DFT results

PBE+U predicts that orthorhombic BaMn$_2$Ge$_2$O$_7$ (Cmcm, #63) has a formation energy of -2.37 eV per atom.

DFT (r2SCAN) predicts that delafossite AuAlO$_2$ (R$\bar{3}$m, #166) (remark: doubtful: it includes the strain energy of another functional's geometry) has a formation energy of -1.83 eV per atom.

SevenNet-0 (machine-learned potential) predicts that orthorhombic Ag$_3$Zn$_3$CdSn (Pmm2, #25) has a formation energy of -0.01 eV per atom.

PBE+D3(BJ) gives Sb2Se2Te (R3m) a formation energy of -0.23 eV per atom.

SevenNet-l3i5 (machine-learned potential) gives γ-titanium monohydride (P4$_2$/mmc, #131) a formation energy of -0.37 eV per atom.

r2SCAN+rVV10 gives hexagonal ZnSnSeTe (P$\bar{6}$m2, #187) (remark: doubtful: it includes the strain energy of another functional's geometry) a formation energy of -0.22 eV per atom.

DFT (PBEsol) predicts that PbGeSb₂TeSe₄ (Cm) (remark: doubtful: it includes the strain energy of another functional's geometry) has a formation energy of -0.21 eV per atom.

MACE-MPA-0 (machine-learned potential) gives SnTiSe4 (P-3m1) (remark: doubtful: it includes the strain energy of another functional's geometry) a formation energy of -0.51 eV per atom.

PET-MAD-S 1.6 (machine-learned potential) predicts that tetragonal Tl$_2$BC$_2$ (I4/mmm, #139) has a formation energy of 1.12 eV per atom.

PET-OMAD-S (machine-learned potential) gives monoclinic Zr$_6$C$_5$ (C2/m, #12) a formation energy of -0.92 eV per atom.

PET-MAD-S 1.6 (machine-learned potential) gives monoclinic WMo$_2$N$_3$ (Cm, #8) a formation energy of -0.45 eV per atom.

rev-vdW-DF2 gives a two-dimensional crystal of Ti$_3$Se$_4$Te$_2$ a formation energy of -0.98 eV per atom.

DFT (r2SCAN) predicts that orthorhombic Ba$_2$NbPbO$_6$ (Amm2, #38) has a formation energy of -2.59 eV per atom.

DFT (r2SCAN) gives tetragonal Au$_2$Cu$_2$InAg (I4mm, #107) a formation energy of -0.02 eV per atom.

PBE+U predicts that trigonal LiHgNiF$_6$ (P$\bar{3}$1c, #163) has a formation energy of -2.15 eV per atom.

DFT (PBE) gives rhombohedral PbHgSSe (R3m, #160) (remark: doubtful: it includes the strain energy of another functional's geometry) a formation energy of -0.24 eV per atom.

DFT-LDA predicts that Cu4AlGa3O8 (P-3m1) has a formation energy of -1.73 eV per atom.

rVV10 predicts that orthorhombic GaB$_2$N$_2$P (Amm2, #38) has a formation energy of -0.25 eV per atom.

SevenNet-0 (machine-learned potential) gives monoclinic cadmium germanium nitride (P2$_1$/c, #14) a formation energy of 0.07 eV per atom.

optB88-vdW gives rock salt germanium monotelluride a formation energy of -0.12 eV per atom. Experiment gives GeTe (R3m) a formation enthalpy of -33.4 kJ/mol (298 K).

MACE-MPA-0 (machine-learned potential) gives monoclinic Pb$_2$Sn$_2$S$_3$Se (Pm, #6) a formation energy of -0.48 eV per atom.

LAK predicts that tetragonal CaNbO$_2$S (P4/mmm, #123) has a formation energy of -2.39 eV per atom.

DFT (PBEsol) predicts that orthorhombic PdCoB$_2$ (Pmn2$_1$, #31) has a formation energy of -0.23 eV per atom.

WC gives cubic CuCr$_2$Se$_4$ (Fd$\bar{3}$m, #227) (remark: doubtful: it includes the strain energy of another functional's geometry) a formation energy of -0.46 eV per atom.